DFT results

- NaBaBO₃ [C2/m], ion: Na, by: vacancy: the learned potential PET-MAD (on structures that it relaxed and DFT didn't) activation energy for Na vacancy hopping (machine-learned force field) 0.77 eV, ML-potential V_Na diffusion barrier E_mig for transport in all three directions 3.40 eV
- ScAu₄ (121) [I4/m]: r2SCAN+rVV10 surface energy per unit area 1.50 J m⁻²
- Si: the Si(001) surface with 1 Ge and 3 O added, and 1 Si removed, structure e16e6d: our DFT code (PBEsol) ΔE vs. initial structure -4.47 eV
- Au₃In (001) [Pmmn]: r2SCAN+rVV10 surface energy per unit area 0.89 J m⁻²
- Nd2ZnTiO6 [P21/c]: r2SCAN bulk modulus 175 GPa
- Zn–As in GaN: VASP (PBE+U) trap energy measured from the top of the valence band 1.087 eV, radiative electron capture coefficient 0.776 10⁻¹³ cm³/s
- H–Si(CH2)–NH–Si(O)–PH2 dimers at −1% strain: PBE strain and steric energy 2.63 eV per dimer
- α-AlO(OH): r2SCAN+rVV10 computed direct gap Eg^dir 6.63 eV
- Ti₃Ta₂Ga₂C₄ [R-3m], compare: mixture: LDA against the same mixture formation energy with respect to competing phases (LDA) 22 meV atom⁻¹
- Mg₃NF₃ [Pm-3m]: r2SCAN+rVV10 formation enthalpy -2.85 eV/atom
- Ca2Ir2I [P-6m2]: r2SCAN D_calc 7.29 g/cc, atomization energy per atom 4.85 eV/atom, electronic DOS g(EF) 0.355 per eV per atom
- Lu3InTe5 [P21/m]: r2SCAN+rVV10 formation enthalpy -1.30 eV/atom
- Sr5ZrTi4O15 [R-3m], (01-12) surface: r2SCAN+rVV10 electron affinity at the semilocal level 3.51 eV, IE (semilocal DFT) 5.96 eV
- Pt5AuSn2 [I4mm]: r2SCAN formation enthalpy -0.29 eV/atom
- SiC: 4H-SiC with 1 O added, and 2 C and 1 Si removed, in charge state +2, structure ad2e36: our DFT code (PBEsol) ΔE vs. initial structure -2.94 eV
- ThGe2 [Cmcm]: r2SCAN volume per atom 23.6 Å3/atom